When the chromium monogermanide (10-10) surface (space group P6/mmm) (d_slab = 14.3 Å) is calculated with DFT-PBEsol, the work function is 4.50 eV.

When a (0001) film of Ti4In3 (about 12 Å thick ({0001} on the underlying hexagonal axes)) is calculated with optB88-vdW, the work function is 4.12 eV.

When the MgRuNiGa (110) surface (space group F-43m) (d_slab = 6.3 Å) is calculated with r2SCAN+rVV10, the work function is 4.44 eV.

We ran DFT-r2SCAN on the Ti2VGe2 (100) surface (space group P4/mbm) (d_slab = 13.1 Å) and found that its work function is 4.01 eV.

When the CaCo2P2 (100) surface (space group I4/mmm) (d_slab = 3.8 Å) is calculated with DFT-PBEsol, the work function is 4.06 eV.

We ran DFT-PBEsol on the (311) surface of TaW (space group Fd-3m) (5.8 Å film) and found that its work function is 4.07 eV.

We ran DFT-PBEsol on the Ag3Al (11-20) surface (space group R-3m) (d_slab = 4.3 Å) and found that its work function is 4.46 eV.

We ran DFT-r2SCAN on the (100) surface of LaPtAlSi2 (space group I4mm) (10.9 Å film) and found that its work function is 3.82 eV.

When the Ag3CuAl2 (110) surface (space group P4mm) (d_slab = 8.6 Å) is calculated with DFT-PBEsol, the work function is 4.53 eV.

We ran DFT-HSE06 on a (110) film of WIr (about 8 Å thick) and found that its work function is 4.50 eV.

When a (110)-oriented film of PtCuAl (roughly 8 angstroms thick) is calculated with DFT-HSE06, the work function is 4.44 eV.

We ran DFT-HSE06 on the BaPt2CuGa4 (10-10) surface (space group R-3m) (d_slab = 3.7 Å) and found that its work function is 3.97 eV.

We ran DFT-HSE06 on the (11-20) surface of Nb4GaC2P (space group P-6m2) (4.8 Å film) and found that its work function is 3.82 eV.

When the NbCrTe5 (010) surface (space group P2_1/m) (d_slab = 9.3 Å) is calculated with DFT-r2SCAN, the work function is 4.98 eV.

We ran DFT-PBEsol on the Ta3Mo3C4 (110) surface (space group P4mm) (d_slab = 6.6 Å) and found that its work function is 4.07 eV.

When the (100) surface of BaEu2NiO5 (space group Immm) (3.8 Å film) is calculated with DFT-PBEsol, the work function is 3.07 eV.